When Rb substituting for Ba (Rb_Ba) in BaSrBiSbO₆ (R3) (1/4 substitution) is calculated with LDA, the calculated widest band gap in the vicinity of the Fermi level is 1.907 eV and the calculated highest occupied to lowest unoccupied eigenvalue gap is 0.000 eV.